compound, symmetry, functional, colour CIELAB (L*), colour CIELAB (a*), colour CIELAB (b*), colour CIELAB (C*)
In3Mg, P4/mmm, r²SCAN, 96, 0.00, 0.00, 0.00
Al2Ga9Mg, P4/mmm, r²SCAN, 97, 0.00, 0.00, 0.00
Ag3Au2Zn2, Immm, r²SCAN, 91, -5, 12, 13
GaZrSc2O, P4/mmm, r²SCAN, 79, 3, 0.00, 3
V3Ta2Ge, P6_3/mmc, r²SCAN, 80, 2, 2, 3
Nb5Sc, Cmmm, r²SCAN, 79, 3, 3, 5
As8Te3, R-3m, r2SCAN+rVV10, 86, 1, -5, 5
TiTa5Ir2, P-4m2, r²SCAN, 84, 0.00, -2, 2